Computed values

- hexagonal GaN, F_N–As_N center, spin magnetic moments of 1 and 0 μB in charge states +1 and 0, respectively: HISS + one-dimensional multiphonon theory with HSE06 coupling (remark: one charge is never the lowest (negative U); from an extrapolated curve; such values missed their lab check badly, and real capture can be far faster) σ_p (direct multiphonon, 300 K, q = 0) 3.6e-20 cm²